formula, system, theory, shortest oxygen-ruthenium distance [Å], net Bader charge of the O solute atom [e], expansion normal to the boundary relative to the clean boundary [Å]
O at a (112̄3)[11̄00] STGB in hcp Ru, "interstitial impurity, 1.21 impurity atoms per nm²", r²SCAN, 2.00, -1.00, 0.08